r²SCAN predicts that Hf0.5Zr0.5O2:Al (Pca2₁, 6.25% cation-site substitution, 1.56% of O sites vacant for charge balance) (clamped to the polar phase's (111) plane at -1% biaxial strain, in its own lowest orientation, one quasi-random Hf15Zr15Al2O63 cell) (remark: not checked against measurements) has a min(apc, bpc, cpc) of 5.021 Å, an intermediate pseudo-cubic cell parameter of 5.044 Å and a maximum pseudocubic lattice parameter of 5.243 Å.
GGA-PBEsol predicts that 1T-RhTe2 [P-3m1] (remark: without dispersion, so weakly bound layers or chains may lie too far apart) has a unit cell dimension a of 3.911 Å and a lattice parameter c of 5.297 Å. In experiments on it, a = 3.92, c = 5.41 Å (CdI2 type, high-temperature form, quenched from 1200 C, X-ray diffraction).
r2SCAN+rVV10 predicts that the etch step (*O)2SiF(OH) + HF(g) + H2O(g) → (*O)2SiF2 + H2O(g) + H2O(g) (HF replacing OH, with H2O as the proton's relay) on amorphous SiO2 with 4.1 OH per nm² (at a site where one Si atom starts bonded to F at 1.59, O at 1.59, O at 1.61, O at 1.63 Å, 1.45 nm² cell) (remark: this method missed its lab check on barriers; one patch of a glass that a learned potential made; one site of one small amorphous model; the products lie above the transition state; the reference surface relaxed to a lower form; the saddle covers only part of the step; the surface is metastable, as it has a lower form) has an E(TS) − E(adsorbed state) of 0.59 eV, an ETS relative to the separated reactants of -0.83 eV and a max_(i<j) (Ej − Ei) along the reaction path, including desorption of 1.19 eV.
HSE gives host-network oxygen near the interface of a-InGaZn4O7 covered by a-HfO2 (0.6 Å into the amorphous InGaZn4O7 from interface 1, total charge +1, reaction: O-H → H on another O, sought towards the channel's middle) (remark: one path at one site in one model; not checked against measurements) a ΔE‡ (forward) of 0.09 eV, a reverse activation energy of 0.14 eV and a ΔE = E_final − E_initial of -0.06 eV.
r²SCAN gives the Cr-doped (10-12)[1-210] symmetric tilt GB in hcp Ru (substituting for Ru 3.4 Å from the boundary plane, one solute atom per 0.69 nm²) (remark: this method missed its lab check) a dopant or impurity segregation energy, bulk Ru substitutional site as zero (negative if trapped) of -0.05 eV.
PBEsol ΔSCF on r2SCAN geometries predicts that sulfur-site nitrogen adjacent to hydrogen in an interstitial position in 2H-molybdenum disulfide (2H polytype, at the measured lattice, charge 0, atom: S with 3 Mo at 2.40 to 2.42 Å, 3.2 Å from the defect) (remark: such values missed their lab check, which had only other elements) has a S 2p core-level shift (CLS) referenced to the ideal bulk crystal of -0.05 eV.
scalar-relativistic r2SCAN gives a single gas-phase pair of neutral F atoms (lowest electronic state found, spin-unrestricted) a difference between the numbers of majority- and minority-spin electrons at 0.3 Å of 2, a difference between the numbers of majority- and minority-spin electrons at 0.35 Å of 4, a difference between the numbers of majority- and minority-spin electrons at 0.4 Å of 4, a difference between the numbers of majority- and minority-spin electrons at 0.45 Å of 4, a difference between the numbers of majority- and minority-spin electrons at 0.5 Å of 2 and a difference between the numbers of majority- and minority-spin electrons at 0.6 Å of 0.00.
HSE06 on r2SCAN geometries predicts that an O atom (bonded to 3 In and 1 Zn; 3.76 Å from the defect) at an O vacancy (charge +2; the missing O was bonded to 1 In and 2 Ga; nearest metals Ga at 1.9 Å, Ga at 2.0 Å, In at 2.4 Å, Ga at 3.3 Å and Ga at 3.5 Å) in amorphous InGaZnO4 of low density (4.75 g/cm³) (remark: such values missed their lab check; a learned potential made the glass) has a ¹⁷O QCC (C_Q) of 3.03 MHz.
HSE06-D3(BJ)//r2SCAN+rVV10 predicts that the reaction NH2* → NH* + H* (decomposition of an adsorbed fragment; the group's H moves to a surface N atom that is three or more bonds from its site, and its N atom bonds to a surface Ga atom that is two bonds from its site) at two bonded surface atoms (Ga-NH2 and N-H) on otherwise bare GaN(10-10) (1.32 nm² cell) (remark: not checked against measurements) has a ΔE_rxn of 0.36 eV.
transition-state theory on optB88-vdW//r2SCAN+rVV10 predicts that the reaction MoCl5 → MoCl4* + Cl* at a full inhibitor layer of methanesulfonic acid (bound by MeSO3H → CH3SO3* + ½ H2; 5.9 per nm²), less one molecule per cell, on bare Mo(110) (1.54 nm² cell, gas at 10 Pa) (remark: not checked against measurements; a higher saddle may lie on the way; an unconfirmed saddle; each molecule is taken to wait as the bound ion; the adsorbed precursor is ionized, so this holds only at about one per cell; the product can fall back, so it assumes a further step that takes 1 s; the reference layer relaxed to a lower form; with estimated vibrations) has a log10 of the site-normalised net rate (s⁻¹) at 250 °C, parallel reactions not considered of -16.1, a log10 of the site-normalised net rate (s⁻¹) at 400 °C, parallel reactions not considered of -12.8 and a log10 of the site-normalised net rate (s⁻¹) at 550 °C, parallel reactions not considered of -10.7.
HSE06 on r2SCAN+rVV10 geometries predicts that the 180-degree domain wall lying in (100) in ferroelectric Pca21 Hf0.5Zr0.5O2 (with the tetragonal pattern reversed and the polar layers in register, cations ordered in planes that alternate along c) (remark: not checked against measurements) has a calculated bandgap (of a single domain, on the supercell's k-mesh) of 5.62 eV, a calculated bandgap (with the walls, on the supercell's k-mesh) of 5.65 eV, a valence-band edge shift with respect to the single domain of -0.03 eV and a conduction band edge relative to a single domain's of -0.01 eV.
r²SCAN predicts that an O atom (bonded to 3 In; 3.34 Å from the defect) at interstitial H (charge -1; as a hydroxyl; nearest metals In at 2.6 Å, Zn at 2.6 Å, In at 2.7 Å, In at 2.8 Å and Zn at 2.9 Å) in amorphous multicomponent oxide with In, Ga and Zn cations in a mole ratio of 10:1:1 (remark: not checked against measurements; a learned potential made the glass; it may ionize in a larger cell; metals trap two of the electrons, and in HSE06 such forms are almost never as stable as charge +1; without the cell's charged background, about 0.2 eV higher per unit of positive charge; with the core hole its sign may differ) has an initial-state ΔBE(O 1s) vs. the O mean in the defect-free film of 0.16 eV and an initial-state contribution to the O 1s binding energy shift, referenced to the same atom with no defect present of 0.13 eV.
LC-ωPBE-D3(BJ)/SMD//B3LYP-D4 predicts that the aqueous cleavage of the Si-Si bond of SiH(OH)-SiH2 in the ring SiH(OH)(SiH2)4 (a cluster model of amorphous silicon) by OH⁻ (3 further explicit waters, etchant at 1 mol/L, direct path with no adduct) (remark: this method missed its lab check) has a G(reactant complex) − G(separated reactants) at 25 °C of -11.5 kJ mol⁻¹, a free energy of the first transition state (Si–O bond formation, Si–Si bond breaking and hydrogen transfer) with respect to the isolated reactants at 25 °C of 67.2 kJ mol⁻¹, a G(intermediate) − G(separated reactants) at 25 °C (bond broken, new group on the center) of -7.2 kJ mol⁻¹, a Gibbs free energy of the second transition state (H transfer) relative to the separated reactants at 25 °C of -0.9 kJ mol⁻¹ and a relative free energy of the product complex (PC) at 25 °C, with the sum of the isolated reactants set to zero of -96.6 kJ mol⁻¹.
ωB97X-D3(BJ) predicts that gaseous Si(OEt)2⁻ (doublet, anion of: diethoxosilicon) (remark: more diffuse functions might bind the anion more; the ion is at best metastable) has a Hirshfeld charge on Si of -0.28 e, a Hirshfeld charge on each ethoxo ligand of -0.36 e, a Hirshfeld ρs(Si) of 0.78, a lowest Hirshfeld spin population on one ethoxo ligand of 0.10 and a highest Hirshfeld spin population on one ethoxo ligand of 0.12.
HSE gives V_O near the SiO2/GaN interface on the polar faces of GaN (5.8 Å into the amorphous SiO2 from interface 1, the Ga face, (0001), of GaN against SiO2, at a site bonded to 2 Si) (remark: one site in one model; a metastable level; includes a wider rearrangement of the stack; not converged with the cell's size; this method missed its lab check) a (+2/+1) charge transition level above the VBM of GaN of 3.14 eV, an EC − Et (+2/+1, GaN) of 0.07 eV, an ε(+2/+1) − E_VBM, a-SiO2 of 4.21 eV, a trap level (+2/+1) below EC of a-SiO2 of 3.26 eV, a (+1/0) charge transition level above the VBM of GaN of 1.55 eV and an EC − Et (+1/0, GaN) of 1.66 eV.
transition-state theory on ωB97M-V//r2SCAN+rVV10 predicts that the reaction C3H7Cl2Si* + H* → C3H8 + Cl2Si* at a full inhibitor layer of trichloro(propyl)silane (bound by Si(nPr)Cl3 + H* → SiC3H7Cl2* + HCl; 2.7 per nm²) on amorphous Al2O3 surface with an OH density of 7.2 nm⁻² (1.11 nm² cell) (remark: r2SCAN+rVV10 missed its lab check on layers' densities and losses; a lower path may exist; one patch of a glass that a learned potential made; the saddle may be that of another motion; the slab has a lower form; with estimated vibrations) has a decadic logarithm of the rate constant for the forward step in s⁻¹ at 250 °C of -10.6.